Computed values

HSE06 gives the zirconium–vacancy complex (ZrAl–VN) in wurtzite aluminum nitride in No. 186 (-1 charge state, S = 1/2, symmetry close to Cs) a total aluminum spin population of 0.41 electrons, a total nitrogen spin population of 0.23 electrons and a total zirconium spin population of 0.35 electrons.

HSE06 predicts that the germanium–silicon complex (GeAl–SiAl) in sapphire (aluminum oxide) (q = +1, S = 1/2, approximately C1 symmetry) (remark: this charge is never the stable one) has a total aluminum spin population of 0.01 electrons, a total germanium spin population of 0.40 electrons, a total oxygen spin population of 0.58 electrons and a total silicon spin population of 0.00 electrons.